Calculated properties

Ga2AlAs3 [Cmc21], -1.5% uniaxial strain along [100] | HSE06 hybrid DFT | longest As–X distance (X = first-shell neighbor): 2.465 Å | average lateral strain: 0.348 %